DFT results

When a neutral ruthenium monovacancy in Ru2IrSi3 in P4/mmm, #123 (24 atoms per supercell) is calculated with HSE06, the density of states within about 0.4 eV of the Fermi level is 0.260 states/eV per atom.

When Tl3GaS4 in I422, #97 is calculated with LDA, the volume is 22.8 Å³/atom.

When a neutral Nb vacancy (site 2 of 5) in Nb14FePt in P4/mmm (32-atom cell, from the pure elements) is calculated with BEEF-vdW (remark: doubtful: it includes the strain energy of another functional's geometry), the defect formation energy is 2.65 eV.

When a neutral H interstitial in VRuCoSi3 in R3m (24-atom cell, from the pure elements) is calculated with OFR2 (remark: doubtful: it includes the strain energy of another functional's geometry), the defect formation energy is 0.29 eV.

We ran HSE06 on a sheet of In2PbF4 and found that its calculated widest gap near the Fermi level is 3.476 eV and its calculated gap between filled and empty levels is 3.476 eV.

We ran sX-LDA on CaTl2Br4 (100) in C2/m, #12 (slab thickness = 12.2 Å) and found that its calculated smallest direct gap is 4.077 eV.

When Fr8Hg2AsP3 in Pm, #6 is calculated with HSE06, the volume is 48.5 Å³/atom.

When the (11-20) surface of RhPd in P3m1 (8.1 Å film) is calculated with r²SCAN+SOC (remark: doubtful: it includes the strain energy of another functional's geometry), the surface energy is 2.09 J/m2.

When silver replacing zirconium in 1T-ZrTe2 (on 1 of 9 sublattice sites) is calculated with HSE06, the density of states within about 0.4 eV of the Fermi level is 0.297 states/eV per atom.

We ran r²SCAN on a (110) film of Mn4FePtNi4 (about 9 Å thick (on the ordered crystal's own axes), with Pd for the outermost Mn) (remark: doubtful) and found that its spin polarisation near the Fermi level is -29.99 %.

We ran OFR2 on a neutral ruthenium monovacancy in RuCo2NiAl4 in P4/mmm, #123 (32 atoms per supercell) and found that its density of states within about 0.4 eV of the Fermi level is 0.516 states/eV per atom.

When the (100) surface of CaMg5Cu2 in Immm (10.2 Å film) is calculated with r²SCAN+rVV10 (remark: doubtful), the density of states within about 0.2 eV of the Fermi level is 0.604 states/eV per atom.

When the (10-10) surface of HfPt2O6 in P-31m (13.5 Å film) is calculated with GGA-PBEsol, the calculated band gap is 0.00 eV.

We ran WC on Zr3Ir2PdAl3 in P-62m, #189 and found that its calculated band gap is 0.00 eV.

When a neutral yttrium monovacancy in YAgZrS4 in Imma, #74 (pure-element reservoirs, 28-atom supercell) is calculated with GGA-PBEsol, the defect formation energy is 8.44 eV.

When InGa7P5As3 in Cm, #8 is calculated with PBEsol+D3(BJ) (remark: doubtful: it includes the strain energy of another functional's geometry), the energy of formation is -0.29 eV/atom.

We ran r²SCAN on the (11-20) surface of CaPdSeO6 in P312 (7.5 Å film) and found that its calculated band gap is 0.50 eV.

When neutral argon in an interstitial position in MnNiSe2 in P-3m1, #164 (pure-element reservoirs, 36-atom supercell) is calculated with PET-OMat-S (machine-learned potential), the defect formation energy is 4.89 eV.

We ran r²SCAN on tin replacing iridium in Hf2ZrIrN in Cmcm, #63 (on 1 of 6 sublattice sites) and found that its density of states within about 0.4 eV of the Fermi level is 0.514 states/eV per atom.

We ran SevenNet-l3i5 (machine-learned potential) on Y5Ru2O12 in C2/m, #12 and found that its bulk modulus is 159 GPa.

We ran v2-sregTM on VIr2 (001) in I41/amd, #141 (slab thickness = 17.3 Å) (remark: doubtful) and found that its work function is 5.17 eV.

We ran LDA on platinum replacing iron in Mn3FeB4 in Pm, #6 (on 1 of 4 sublattice sites) (remark: doubtful: it includes the strain energy of another functional's geometry) and found that its substitution energy is 1.69 eV.

We ran r²SCAN on PtAg4 in R-3m, #166 and found that its lattice constant a is 2.846 Å and its lattice constant c is 35.61 Å.

We ran LDA on NaAuC2 (110) in P4/mmm, #123 (slab thickness = 5.3 Å) and found that its calculated smallest direct gap is 1.755 eV.